According to r²SCAN, Sc5Ni2Bi (I4/mcm) has a Sc 3d PDOS per atom integrated over occupied states of 1.9, a band center ε_3d − E_F of occupied Sc states of -1.57 eV, a Ni 3d PDOS per atom integrated over occupied states of 8.8, a band center ε_3d − E_F of occupied Ni states of -2.12 eV, a Bi 6s PDOS per atom integrated over occupied states of 1.7 and a band center ε_6s − E_F of occupied Bi states of -11.62 eV.
At the r2SCAN+U+rVV10 level, Rb3Ag2CuCl8 (C2/m) shows a Rb 4p PDOS per atom integrated over occupied states of 6.0, a centre of gravity of the occupied Rb 4p states with respect to the top of the valence band of -9.19 eV, an Ag 4d PDOS per atom integrated over occupied states of 9.7, a centre of gravity of the occupied Ag 4d states with respect to the top of the valence band of -2.39 eV, a Cu 3d PDOS per atom integrated over occupied states of 9.4 and a centre of gravity of the occupied Cu 3d states with respect to the top of the valence band of -3.43 eV.
According to r²SCAN, UNiSi (Pnma) has a U 6d PDOS per atom integrated over occupied states of 3.0, a band center ε_6d − E_F of occupied U states of -3.25 eV, a U 5f PDOS per atom integrated over occupied states of 2.9, a band center ε_5f − E_F of occupied U states of -0.94 eV, a Ni 3d PDOS per atom integrated over occupied states of 8.8 and a band center ε_3d − E_F of occupied Ni states of -2.50 eV.
According to r²SCAN, CsMn(CN)3 (Fm-3m) has a N 2p PDOS per atom integrated over occupied states of 3.8 and a band center ε_2p − E_F of occupied N states of -5.74 eV.
At the r2SCAN+rVV10 level, Na2CePuSe4 (P2/m) shows a Se 4p PDOS per atom integrated over occupied states of 4.7 and a centre of gravity of the occupied Se 4p states with respect to the top of the valence band of -2.86 eV.
According to r²SCAN, LaCeCd2As2O2 (P4mm) has a Ce 4f PDOS per atom integrated over occupied states of 1.2, a centre of gravity of the occupied Ce 4f states with respect to the top of the valence band of -0.47 eV, a Cd 4d PDOS per atom integrated over occupied states of 10, a centre of gravity of the occupied Cd 4d states with respect to the top of the valence band of -9.79 eV, an As 4s PDOS per atom integrated over occupied states of 1.7 and a centre of gravity of the occupied As 4s states with respect to the top of the valence band of -11.24 eV.
According to r2SCAN+rVV10, Ba2NiGa (R3m) has a Ba 5p PDOS per atom integrated over occupied states of 6.0, a band center ε_5p − E_F of occupied Ba states of -14.05 eV, a Ni 3d PDOS per atom integrated over occupied states of 9.0, a band center ε_3d − E_F of occupied Ni states of -1.55 eV, a Ga 4s PDOS per atom integrated over occupied states of 1.6 and a band center ε_4s − E_F of occupied Ga states of -6.12 eV.
At the r2SCAN+rVV10 level, NbI3 (C2/c) shows a Nb 4d PDOS per atom integrated over occupied states of 4.0, a centre of gravity of the occupied Nb 4d states with respect to the top of the valence band of -2.67 eV, an I 5p PDOS per atom integrated over occupied states of 5.2 and a centre of gravity of the occupied I 5p states with respect to the top of the valence band of -3.17 eV.
At the r²SCAN level, Mn2ZnGa (Pmmn) shows a Mn 3d PDOS per atom integrated over occupied states of 5.7, a band center ε_3d − E_F of occupied Mn states of -2.92 eV, a Zn 3d PDOS per atom integrated over occupied states of 9.9, a band center ε_3d − E_F of occupied Zn states of -7.68 eV, a Ga 4s PDOS per atom integrated over occupied states of 1.4 and a band center ε_4s − E_F of occupied Ga states of -7.23 eV.
According to r²SCAN, Na2BiF6 (P42/mnm) has a Bi 6s PDOS per atom integrated over occupied states of 1.5, a centre of gravity of the occupied Bi 6s states with respect to the top of the valence band of -8.09 eV, a Bi 6p PDOS per atom integrated over occupied states of 0.9, a centre of gravity of the occupied Bi 6p states with respect to the top of the valence band of -4.84 eV, a F 2p PDOS per atom integrated over occupied states of 5.6 and a centre of gravity of the occupied F 2p states with respect to the top of the valence band of -3.23 eV.
At the r2SCAN+rVV10 level, La6TcCl10 (P1) shows a La 5d PDOS per atom integrated over occupied states of 1.7, a centre of gravity of the occupied La 5d states with respect to the top of the valence band of -3.27 eV, a La 4f PDOS per atom integrated over occupied states of 0.2, a centre of gravity of the occupied La 4f states with respect to the top of the valence band of -2.80 eV, a Tc 4d PDOS per atom integrated over occupied states of 6.1 and a centre of gravity of the occupied Tc 4d states with respect to the top of the valence band of -1.77 eV.
According to r²SCAN, SrY3 (P-6m2) has an Y 4d PDOS per atom integrated over occupied states of 2.0 and a band center ε_4d − E_F of occupied Y states of -0.86 eV.
According to r²SCAN, EuHfGe2O7 (C2) has a Eu 4f PDOS per atom integrated over occupied states of 6.9.
At the r2SCAN+U level, T′-type La3Ni2O6 shows an O 2p PDOS per atom integrated over occupied states of 4.9 and a centre of gravity of the occupied O 2p states with respect to the top of the valence band of -2.46 eV.
According to r²SCAN, Ca2NbO4 (Pbam) has a Nb 4d PDOS per atom integrated over occupied states of 2.9, a centre of gravity of the occupied Nb 4d states with respect to the top of the valence band of -4.73 eV, an O 2p PDOS per atom integrated over occupied states of 5.1 and a centre of gravity of the occupied O 2p states with respect to the top of the valence band of -5.04 eV.
At the r²SCAN level, CeHg3 (P63/mmc) shows a Ce 5d PDOS per atom integrated over occupied states of 2.7, a band center ε_5d − E_F of occupied Ce states of -2.19 eV, a Ce 4f PDOS per atom integrated over occupied states of 1.2, a band center ε_4f − E_F of occupied Ce states of -0.50 eV, a Hg 5d PDOS per atom integrated over occupied states of 9.9 and a band center ε_5d − E_F of occupied Hg states of -7.57 eV.
At the r²SCAN level, LaCeCu2O2Te2 (Pm) shows a La 5d PDOS per atom integrated over occupied states of 1.3, a centre of gravity of the occupied La 5d states with respect to the top of the valence band of -4.75 eV, a La 4f PDOS per atom integrated over occupied states of 0.2, a centre of gravity of the occupied La 4f states with respect to the top of the valence band of -3.79 eV, a Ce 5d PDOS per atom integrated over occupied states of 1.3 and a centre of gravity of the occupied Ce 5d states with respect to the top of the valence band of -4.76 eV.
At the r2SCAN+rVV10 level, Ba8As3P2 (P2/m) shows a P 3p PDOS per atom integrated over occupied states of 4.9 and a centre of gravity of the occupied P 3p states with respect to the top of the valence band of -1.40 eV.
At the r²SCAN level, CrSb2 (P-1) shows a Cr 3d PDOS per atom integrated over occupied states of 5.0, a band center ε_3d − E_F of occupied Cr states of -1.78 eV, a Sb 5s PDOS per atom integrated over occupied states of 1.7, a band center ε_5s − E_F of occupied Sb states of -9.26 eV, a Sb 5p PDOS per atom integrated over occupied states of 3.4 and a band center ε_5p − E_F of occupied Sb states of -2.81 eV.
According to r2SCAN+U, CaCoO(AsO4) (P212121) has an O 2p PDOS per atom integrated over occupied states of 5.1 and a centre of gravity of the occupied O 2p states with respect to the top of the valence band of -2.93 eV.
According to r2SCAN+rVV10, Tl2MnSiS4 (P-1) has a S 3p PDOS per atom integrated over occupied states of 4.7 and a centre of gravity of the occupied S 3p states with respect to the top of the valence band of -2.67 eV.
According to r²SCAN, Ag2RhV2Se6 (P-1) has a Se 4p PDOS per atom integrated over occupied states of 4.5 and a centre of gravity of the occupied Se 4p states with respect to the top of the valence band of -3.27 eV.
At the r²SCAN level, LaCu2PuO2Se2 (P4mm) shows a Se 4p PDOS per atom integrated over occupied states of 4.8 and a centre of gravity of the occupied Se 4p states with respect to the top of the valence band of -4.38 eV.
At the r2SCAN+U+rVV10 level, MnOF2 (P-1) shows a Mn 3d PDOS per atom integrated over occupied states of 5.1, a centre of gravity of the occupied Mn 3d states with respect to the top of the valence band of -1.80 eV, an O 2p PDOS per atom integrated over occupied states of 3.7, a centre of gravity of the occupied O 2p states with respect to the top of the valence band of -5.45 eV, a F 2p PDOS per atom integrated over occupied states of 5.7 and a centre of gravity of the occupied F 2p states with respect to the top of the valence band of -4.26 eV.
According to r2SCAN+rVV10, Sr5Bi2As (Pnma) has a Bi 6s PDOS per atom integrated over occupied states of 1.8, a centre of gravity of the occupied Bi 6s states with respect to the top of the valence band of -10.36 eV, a Bi 6p PDOS per atom integrated over occupied states of 4.9, a centre of gravity of the occupied Bi 6p states with respect to the top of the valence band of -1.80 eV, an As 4s PDOS per atom integrated over occupied states of 1.8 and a centre of gravity of the occupied As 4s states with respect to the top of the valence band of -10.22 eV.
At the r2SCAN+U level, BiCu2F6 (P-1) shows a Bi 6s PDOS per atom integrated over occupied states of 1.9, a centre of gravity of the occupied Bi 6s states with respect to the top of the valence band of -9.63 eV, a Bi 6p PDOS per atom integrated over occupied states of 0.9, a centre of gravity of the occupied Bi 6p states with respect to the top of the valence band of -6.69 eV, a Cu 3d PDOS per atom integrated over occupied states of 9.5 and a centre of gravity of the occupied Cu 3d states with respect to the top of the valence band of -2.57 eV.
At the r2SCAN+rVV10 level, ThIBr (P3m1) shows a Th 6d PDOS per atom integrated over occupied states of 2.8, a Th 5f PDOS per atom integrated over occupied states of 0.5, a centre of gravity of the occupied Th 5f states with respect to the top of the valence band of -1.93 eV, an I 5p PDOS per atom integrated over occupied states of 5.0, a centre of gravity of the occupied I 5p states with respect to the top of the valence band of -3.64 eV and a Br 4p PDOS per atom integrated over occupied states of 5.2.
According to r²SCAN, UCu2Si2 (I4/mmm) has a U 6d PDOS per atom integrated over occupied states of 2.9, a band center ε_6d − E_F of occupied U states of -3.43 eV, a U 5f PDOS per atom integrated over occupied states of 3.0, a band center ε_5f − E_F of occupied U states of -0.59 eV, a Cu 3d PDOS per atom integrated over occupied states of 9.7 and a band center ε_3d − E_F of occupied Cu states of -3.93 eV.
At the r²SCAN level, RaFeAsO (P4/nmm) shows an O 2p PDOS per atom integrated over occupied states of 5.3 and a band center ε_2p − E_F of occupied O states of -1.09 eV.
At the r2SCAN+rVV10 level, Np2OF8 (Immm) shows a F 2p PDOS per atom integrated over occupied states of 5.3 and a centre of gravity of the occupied F 2p states with respect to the top of the valence band of -4.03 eV.
At the r²SCAN level, La3FeIn3Ge2 (P-62m) shows a La 5d PDOS per atom integrated over occupied states of 2.2, a band center ε_5d − E_F of occupied La states of -2.19 eV, a La 4f PDOS per atom integrated over occupied states of 0.2, a band center ε_4f − E_F of occupied La states of -1.50 eV, a Fe 3d PDOS per atom integrated over occupied states of 6.7 and a band center ε_3d − E_F of occupied Fe states of -2.26 eV.
According to r2SCAN+U, Y2CoFeO6 (C2/m) has an O 2p PDOS per atom integrated over occupied states of 5.0 and a centre of gravity of the occupied O 2p states with respect to the top of the valence band of -2.97 eV.